Calculated properties

| compound | system | theory | remark | net s spin on the atom (in its PAW sphere) [electrons] | net p spin on the atom (in its PAW sphere) [electrons] |
|---|---|---|---|---|---|
| InGaZnO₄ in a low-density amorphous state at 4.75 g/cm³ | O atom (neighbours Ga at 1.90 Å (which has 3 O), In at 2.21 Å (6 O), In at 2.23 Å (5 O), Zn at 2.35 Å (4 O); 2.82 Å from the defect) at an O vacancy holding one H (charge 0; as H on metal; the missing O was bonded to 2 In, 1 Ga and 1 Zn; nearest metals In at 1.9 Å, In at 2.5 Å, Zn at 2.6 Å, Ga at 2.9 Å and Zn at 3.4 Å) | HSE06 on r²SCAN geometries | a learned potential made the glass; it may ionize in a larger cell; this form is never the stable one in HSE06 | 0.013 | 0.056 |